crystal & system & functional & remark & result \\
\hline
elementary step NH$_{3}$* → NH$_{2}$* + H* on Cl-covered Mo(321) with 7.2 preadsorbed Cl atoms per nm² & surface cell area 1.11 nm² & harmonic transition-state theory on r2SCAN+rVV10//rev-vdW-DF2 & the same calculation in rev-vdW-DF2 missed its lab check on clean surfaces' barriers & log10 of the forward rate constant in s⁻¹ (200 °C) 3.4; log10 of the forward rate constant in s⁻¹ (300 °C) 5.0; log10 of the forward rate constant in s⁻¹ (400 °C) 6.1; log10 of the backward rate constant in s⁻¹ (300 °C, per site at unit coverages) -2.6 \\
H$_{2}$O* + O* → 2 OH* over the (10-15) face of Ru at an initial O coverage of 8.9 nm⁻² & surface cell area 1.35 nm² & harmonic transition-state theory on r2SCAN+rVV10//rev-vdW-DF2 & the same calculation in rev-vdW-DF2 missed its lab check on clean surfaces' barriers; the layer rearranges into a higher form than its reference, and a lower one may exist; the search may have missed a lower arrangement of the layer & log10 of the forward rate constant in s⁻¹ (200 °C, per site at unit coverages) 11.1; log10 of the forward rate constant in s⁻¹ (300 °C, per site at unit coverages) 11.4; log10 of the forward rate constant in s⁻¹ (400 °C, per site at unit coverages) 11.6; log10 of the backward rate constant in s⁻¹ (300 °C, per site at unit coverages) 9.1 \\
Al(C$_{2}$H$_{5}$)$_{3}$* → Al(C$_{2}$H$_{5}$)$_{2}$* + C$_{2}$H$_{5}$* step on Al-terminated RuAl(100) already holding 7.4 CO* per nm² & surface cell area 1.07 nm² & harmonic transition-state theory on optB88-vdW//rev-vdW-DF2 & the same calculation in rev-vdW-DF2 missed its lab check on clean surfaces' barriers; the layer rearranges into a lower form than its reference; the barrier may be too high, as the path starts above the reactants' lowest state; the surface itself rearranges; the layer rearranges into a higher form than its reference, and a lower one may exist; an earlier saddle may be higher; may be too fast, as any rise to the separated fragments isn't counted & log10 of the forward rate constant in s⁻¹ (200 °C) 3.6; log10 of the forward rate constant in s⁻¹ (300 °C) 5.1; log10 of the forward rate constant in s⁻¹ (400 °C) 6.2 \\
reaction Rh(EtCp)(chd)* → Rh(chd)* + (EtCp)* on Rh(211) precovered with 7.9 O per nm² & 1.78 nm² cell, chd: 1,3-cyclohexadiene & harmonic transition-state theory on RPBE//rev-vdW-DF2 & the layer rearranges into a higher form than its reference, and a lower one may exist; an adsorbate's ring lies on the surface, and has nearly left its metal; a lower path may have been missed; may be too fast, as any rise to the separated fragments isn't counted; the reactant is unbound in this method, so this means little & log10 of the forward rate constant in s⁻¹ (200 °C) 8.3; log10 of the forward rate constant in s⁻¹ (300 °C) 9.2; log10 of the forward rate constant in s⁻¹ (400 °C) 9.8 \\
SiCl$_{3}$N(CH$_{3}$)$_{2}$(ads) → SiCl$_{2}$N(CH$_{3}$)$_{2}$(ads) + Cl(ads) on Si-terminated Mo$_{5}$Si$_{3}$(110) & - & harmonic transition-state theory on r2SCAN+rVV10//rev-vdW-DF2 & the same calculation in rev-vdW-DF2 missed its lab check on barriers; the saddle is mainly another motion than the bond's breaking & log10 of the forward rate constant in s⁻¹ (200 °C) 6.3; log10 of the forward rate constant in s⁻¹ (300 °C) 7.2; log10 of the forward rate constant in s⁻¹ (400 °C) 7.9; log10 of the backward rate constant in s⁻¹ (300 °C, per site at unit coverages) -5.0; log10 of the reaction probability per collision from the gas (300 °C) -5.3 \\
decomposition of SiH$_{3}$CH$_{3}$* to SiH$_{2}$CH$_{3}$* + H* over silicon-terminated TaSi$_{2}$(10-12) with preadsorbed fluorine (15.7 atoms/nm²) & surface cell area 1.53 nm² & harmonic transition-state theory on r2SCAN+rVV10//rev-vdW-DF2 & the same calculation in rev-vdW-DF2 missed its lab check on clean surfaces' barriers; the surface itself rearranges; the layer rearranges into a lower form than its reference; the layer has a lower arrangement that the search missed; counts from the reactant's rearranged layer; the search may have missed a lower arrangement of the layer; may include a further rebuilding of the surface & log10 of the forward rate constant in s⁻¹ (200 °C) 7.9; log10 of the forward rate constant in s⁻¹ (300 °C) 8.7; log10 of the forward rate constant in s⁻¹ (400 °C) 9.3 \\
CH$_{3}$C(CH$_{2}$)CH$_{3}$* → CH$_{3}$C(CH$_{2}$)CH$_{2}$* + H* step on the (101) face of Al/Cu-terminated θ-CuAl$_{2}$ & - & harmonic transition-state theory on RPBE//rev-vdW-DF2 & the reactant is unbound in this method, so this means little & log10 of the forward rate constant in s⁻¹ (200 °C) 5.5; log10 of the forward rate constant in s⁻¹ (300 °C) 6.7; log10 of the forward rate constant in s⁻¹ (400 °C) 7.5 \\
the reaction Co(Me-amd)* + O* → Co* + CH3NC(CH3)(O)NCH3* on Co(0001) & Me-amd: N,N'-dimethylacetamidinate & harmonic transition-state theory on optB88-vdW//rev-vdW-DF2 & the same calculation in rev-vdW-DF2 missed its lab check on barriers & log10 of the forward rate constant in s⁻¹ (200 °C, per site at unit coverages) -5.7; log10 of the forward rate constant in s⁻¹ (300 °C, per site at unit coverages) -2.6; log10 of the forward rate constant in s⁻¹ (400 °C, per site at unit coverages) -0.3; log10 of the backward rate constant in s⁻¹ (300 °C, per site at unit coverages) 10.1 \\